Calculated properties

According to r2SCAN on r2SCAN+rVV10 geometries, a slab model of the tetragonal Hf0.5Zr0.5O2 (101) surface (P42/nmc, free-standing, 6 cation layers) (3.6 × 3.6 × 5.2 Å indexing cell, Hf and Zr planes alternating, bare, 2 Hf replaced by Dy with 1 O vacancy per 45 Å², dopants in the central layers) (remark: not checked against measurements; the doped film is only metastable; includes a rearrangement of a face) has a solution energy per dysprosium atom from bixbyite Dy2O3, releasing monoclinic HfO2 of -0.229 eV per Dy and an absolute value of the change in the vacuum potential jump on dopant incorporation of 0.46 eV.